Computed values

GGA-PBE run on (11-20)-oriented In2CO surface [R3m, #160], thickness t = 5.5 Å finished: γ_surf = 0.94 J/m^2